PBEsol+D3(BJ) predicts that alpha-NaH2N (+1.5% uniaxial strain along [001]) (remark: doubtful) has a hole mass (harmonic mean over directions) of 2.634 m_e.
DFT (PBE) gives CsGeClI2 (#47) a hole mass (harmonic mean over directions) of 0.405 m_e, a shear modulus (Hill average) of 9.17 GPa, a Young's modulus (Hill average) of 23.54 GPa, a Poisson's ratio (Hill average) of 0.284 and a longitudinal speed of sound in a polycrystal of 2.703 km/s.
r2SCAN meta-GGA predicts that Li2HfWO6 (#83) has a hole mass (harmonic mean over directions) of 1.784 m_e.
DFT (PBE) gives a 2D sheet of SnSSe (+0.75% uniaxial strain in its plane, at right angles to a shortest lattice vector) a hole mass (harmonic mean over directions) of 0.382 m_e, an energy relative to the unstrained cell of 0.406 meV/atom and a uniaxial stress, positive in tension of 0.442 N/m.
DFT (PBE) predicts that W4Se7Te (#156) (-1.5% biaxial strain in the (0001) plane) has a hole mass (harmonic mean over directions) of 1.403 m_e.
PBE+D3(BJ) gives W3MoSe8 (#25) a hole mass (harmonic mean over directions) of 0.867 m_e.
DFT (PBEsol) gives TiSi6C7 (#160) (-0.75% biaxial strain in the (0001) plane) a hole mass (harmonic mean over directions) of 0.818 m_e, an energy relative to the unstrained cell of 2.089 meV/atom and a mean in-plane stress, positive in tension of -4.148 GPa.
GLLB-SC predicts that mercury thiogallate (#39) (remark: doubtful) has a hole mass (harmonic mean over directions) of 1.015 m_e.
TASK predicts that TiAsCl (#156) has a hole mass (harmonic mean over directions) of 2.780 m_e.
r2SCAN meta-GGA gives SrCaTi2O6 (#99) a hole mass (harmonic mean over directions) of 1.292 m_e.
DFT (PBEsol) predicts that Pb2HfTiO6 (#99) has a hole mass (harmonic mean over directions) of 0.524 m_e, a shear modulus (Hill average) of 49.44 GPa, a Young's modulus (Hill average) of 130.9 GPa, an elastic constant C11 of 260.0 GPa and an elastic constant C12 of 87.05 GPa.
r2SCAN+rVV10 gives Cs5Sr2Bi3 (#139) (remark: doubtful: the gap is so narrow that the bands may be inverted) a hole mass (harmonic mean over directions) of 0.532 m_e.
AM05 predicts that BaSrHf2O6 (P4/mmm) (remark: doubtful) has a hole mass (harmonic mean over directions) of 1.192 m_e.
DFT (PBE) gives monoclinic HfO2 (P21/c) (remark: doubtful) a hole mass (harmonic mean over directions) of 2.381 m_e.
r2SCAN meta-GGA gives GeSiO4 (F-43m) (at 5 GPa) (remark: doubtful) a hole mass (harmonic mean over directions) of 1.969 m_e.
DFT (PBE) predicts that Mg3AlGaO6 (#160) (remark: doubtful) has a hole mass (harmonic mean over directions) of 3.785 m_e.